At the r2SCAN+rVV10 level, the etch step (*O)3Si(CH3) + H2O(g) → (*O)3Si(OH) + CH4(g) (H2O replacing CH3) on amorphous SiO₂ slab with 4.1 Si-bound CH₃ groups per nm² of surface (at the silicon atom originally bound to oxygen at 1.62, 1.64 and 1.67 Å and to carbon at 1.85 Å, with the 1.85 Å bond being cleaved, 1.45 nm² slab model) (remark: may include the release of crowding strain; one patch of a glass that a learned potential made; one site of one small amorphous model) shows a calculated E_g (thin slab with surface states, after the step, any gaseous product desorbed) of 6.12 eV.